Calculated properties

| Formula | System | Functional | Remark | ⁷⁵As NQCC [MHz] | Spin density integrated over the atom's Voronoi cell [electrons] |
|---|---|---|---|---|---|
| GaAs (gallium arsenide) | As-site vacancy paired with a substitutional Be impurity at the Ga site, charge -1, spin 1/2, about Cs symmetry, nucleus: As with 4 Ga at 2.45 to 2.49 Å, 2.49 Å from the atom with the most spin | r²SCAN on HSE06 geometries | this charge is never the stable one | 22.8 | 0.056 |